DD-PBE0 on HSE06 geometries predicts that the Zn(Ga)–In(Ga) center in wurtzite GaN (net charge 0, electron spin 1/2, roughly Cs local symmetry) has a summed spin population Σρ(Ga) of -0.03 electrons, a summed spin population Σρ(In) of 0.00 electrons, a summed spin population Σρ(N) of 0.99 electrons and a summed spin population Σρ(Zn) of 0.04 electrons.
HSE06 gives Pt(Ga) in 3C-GaP (charge q = +1, electron spin 1, symmetry ≈ Cs) (remark: the ground state is unsure) a summed spin population Σρ(Ga) of 0.26 electrons, a summed spin population Σρ(P) of 1.15 electrons and a summed spin population Σρ(Pt) of 0.60 electrons.